r2SCAN predicts that KInC2O6 (R-3) has a lowest optical phonon at the zone centre (negative if imaginary) of 106.5 cm⁻¹, a mean electronic relative permittivity of 2.611, a long-wavelength refractive index (mean over directions) of 1.616 and a birefringence (extraordinary less ordinary index) of -0.221.